When CdHgSSe [#160] (-1.5% [0001] uniaxial strain, lateral dimensions fixed) is calculated with HSE, the calculated band gap is 0.48 eV. We ran HSE06@PBE on zirconium nitride fluoride (ZrNF) [#216] (uniaxial strain ε = -1% along [001]) and found that its calculated band gap is 4.86 eV. When InGaAl₂S₆ [#6] is calculated with PBE+D3(BJ), the calculated band gap is 1.48 eV. When SrCaHfSnO₆ [#216] (using the BaCaHfSnO₆ cell parameters) is calculated with HSE06@PBE, the calculated band gap is 5.38 eV. We ran r2SCAN+D3(BJ) on BaHg2SnO5 [P3m1] and found that its calculated band gap is 0.00 eV. When iron diboride (FeB₂) [#62] ((010) plane strained biaxially by -1%) is calculated with GW (G0W0@PBE), the calculated band gap is 0.49 eV. When potassium aurate (KAuO₂) [#63] is calculated with LDA, the calculated band gap is 1.33 eV. We ran rev-vdW-DF2 on WHfS₂Te₂ [#187] ((0001) plane strained biaxially by +1%) and found that its calculated band gap is 0.00 eV.